Simulation summary

At the vdW-DF-cx level, SnPtS2Se2 (space group P-3m1) ((0001)-plane biaxial strain: -1%) shows a calculated Eg^dir of 1.307 eV. At the hybrid DFT (HSE06) level, Cs3Au2I (space group Immm) (-3% axial strain along [001] at fixed cross-section) shows a calculated Eg^dir of 3.311 eV, an E(ε) − E(0) of 2.109 meV/atom and a σ_uniaxial (tensile > 0) of -0.421 GPa. At the DFT (r2SCAN) level, Ba2SrPbPt2O6 (space group Cm) (under biaxial strain of +1.6% in the (010) plane, other dimensions fixed) shows a calculated Eg^dir of 1.367 eV. According to hybrid DFT (HSE06), Sc3In3Ga2N8 (space group P2/m) (+2.4% biaxial strain in the (010) plane, other dimensions held) has a calculated Eg^dir of 2.202 eV.